HSE06-D3(BJ)//r2SCAN+rVV10 predicts that the reaction Zr(OCH3)* + F* + CH3OH(g) → Zr(OCH3)2* + HF(g) at a top Zr atom (originally bonded to 6 F) on β-phase ZrF4(100) (1.54 nm² slab cell) (remark: not checked against measurements; a state may be metastable) has an energy change on ligand uptake of 0.27 eV.
HSE06-D3(BJ)//r2SCAN+rVV10 predicts that the reaction In* + F* + HCOOH(g) → In(HCOO)* + HF(g) at a top In atom (originally bonded to 6 F) on (01-12) surface of InF3 (1.17 nm² slab cell) (remark: not checked against measurements) has an energy change on ligand uptake of -0.67 eV.
rev-vdW-DF2//r2SCAN+rVV10 gives the reaction Sc(CH3)* + F* + Al(CH3)3(g) → Sc(CH3)2* + AlF(CH3)2(g) at a top Sc atom (originally bonded to 5 F) on five-coordinate site of ScF3(100) (1.62 nm² slab cell) (remark: not checked against measurements; a state may be metastable) an energy change on ligand uptake of 1.14 eV.
RPBE//r2SCAN+rVV10 predicts that the reaction HfCl3* + F* + HCl(g) → HfCl4* + HF(g) at a top Hf atom (originally bonded to 6 F) on glassy HfF4 (1.39 nm² slab cell) (remark: not checked against measurements; a state may be metastable; one site of one small amorphous model) has an energy change on ligand uptake of 0.88 eV.
rev-vdW-DF2//r2SCAN+rVV10 predicts that the reaction In* + CH3COOH(g) → In(CH3COO)* + H* (on O) at a top In atom (originally bonded to 5 O) on clean In2O3(111) slab with the bixbyite structure (1.78 nm² slab cell) (remark: not checked against measurements; a state may be metastable) has an energy change on ligand uptake of -1.79 eV.
r2SCAN+rVV10 gives the reaction Y(CH3)2* + F* + CH4(g) → Y(CH3)3* + HF(g) at a top Y atom (originally bonded to 3 O and 3 F) on F-terminated bixbyite Y2O3(111) (3.1 F nm⁻²) (1.94 nm² slab cell) (remark: not checked against measurements; a state may be metastable) an energy change on ligand uptake of 3.14 eV.
ωB97M-V//r2SCAN+rVV10 gives the reaction Hf* + F* + NH3(g) → Hf(NH2)* + HF(g) at a top Hf atom (originally bonded to already come out onto the surface, 6.3 Å from its site, and has 6 F) on m-HfO2(-111) fluorinated to 18.3 F per nm² (rebuilt surface, 1.31 nm² simulation cell) (remark: not checked against measurements; the surface has many rebuilt forms, and lower ones may exist; the surface is metastable, as it has a lower form) an energy change on ligand uptake of 0.84 eV.
RPBE//r2SCAN+rVV10 predicts that the reaction Ir(HCOO)* + HCOOH(g) → Ir(HCOO)2* + 0.5 H2(g) at the added Ir atom (originally bonded to 3 Ir) on Ir(111) surface with an adatom (1.59 nm² slab cell) (remark: not checked against measurements) has an energy change on ligand uptake of -0.26 eV.
HSE06-D3(BJ)//r2SCAN+rVV10 gives the reaction Mg(NMe2)* + Cl* + HNMe2(g) → Mg(NMe2)2* + HCl(g) at a top Mg atom (originally bonded to 5 Cl) on (10-14) surface of MgCl2 (1.56 nm² slab cell) (remark: not checked against measurements) an energy change on ligand uptake of 1.31 eV.
rev-vdW-DF2//r2SCAN+rVV10 gives the reaction Al(NMe2)* + F* + Ga(NMe2)3(g) → Al(NMe2)2* + GaF(NMe2)2(g) at a top Al atom (originally bonded to 5 F) on glassy AlF3 (1.39 nm² slab cell) (remark: not checked against measurements; one site of one small amorphous model) an energy change on ligand uptake of 0.01 eV.
rev-vdW-DF2//r2SCAN+rVV10 predicts that the reaction Al(acac)* + F* + Sn(acac)2(g) → Al(acac)2* + SnF(acac)(g) at a top Al atom (originally bonded to 3 F and 3 O) on fluorinated α-Al2O3(0001) with 10.2 F/nm² (rebuilt surface, 1.37 nm² simulation cell) (remark: not checked against measurements; crowded by its periodic images; the starting site has a lower form; the surface has many rebuilt forms, and lower ones may exist) has an energy change on ligand uptake of -0.70 eV.
HSE06-D3(BJ)//r2SCAN+rVV10 gives the reaction Ni* + CO(g) → Ni(CO)* at the added Ni atom (originally bonded to 4 Cl) on NiCl2(10-14) with one added NiCl2 unit (1.44 nm² slab cell) (remark: not checked against measurements; another spin state is close in energy) an energy change on ligand uptake of -0.83 eV.
r2SCAN+rVV10 gives the reaction Ga* + PMe3(g) → Ga(PMe3)* at a top Ga atom (originally bonded to 5 F) on five-coordinate site of GaF3(01-12) (2.01 nm² slab cell) (remark: not checked against measurements) an energy change on ligand uptake of -2.66 eV.
RPBE//r2SCAN+rVV10 predicts that the reaction Sn(CF3COO)2* + CF3COOH(g) → Sn(CF3COO)3* + H* (on O) at a top Sn atom (originally bonded to 5 O) on bare rutile SnO2(110) (1.29 nm² cell) (remark: not checked against measurements; a state may be metastable; sensitive to the slab's thickness) has an energy change on ligand uptake of -0.19 eV.
rev-vdW-DF2//r2SCAN+rVV10 gives the reaction HfCl* + F* + SiCl4(g) → HfCl2* + SiFCl3(g) at a top Hf atom (originally bonded to already come out onto the surface, 6.3 Å from its site, and has 6 F) on fluorinated monoclinic HfO2(-111), with 18.3 F per nm² (in a rebuilt form of the surface, 1.31 nm² cell) (remark: not checked against measurements; the surface has many rebuilt forms, and lower ones may exist; the surface is metastable, as it has a lower form) an energy change on ligand uptake of -0.22 eV.
rev-vdW-DF2//r2SCAN+rVV10 gives the reaction Al(OCH3)* + F* + Si(CH3)3(OCH3)(g) → Al(OCH3)2* + SiF(CH3)3(g) at a top Al atom (originally bonded to 4 F and 2 O) on amorphous AlOF (in a rebuilt form of the surface, 1.39 nm² cell) (remark: not checked against measurements; one site of one small amorphous model) an energy change on ligand uptake of -0.54 eV.